* Os2Ta3Y (P4/mmm, tetragonal): r²SCAN volume 17.9 Å³/atom
* PdCoK2F6 (P4/mmm, tetragonal), element: Pd: PBEsol+U+V (U and V by linear response) largest moment of an atom by PBEsol+U+V 2.58 μB
* BeSiO3 (Aem2, orthorhombic): G₀W₀@r2SCAN calculated excess of the least direct gap over the band gap by G0W0, before the exciton 0.20 eV
* LuTiO2 (Fm-3m): r²SCAN formation energy -2.23 eV/atom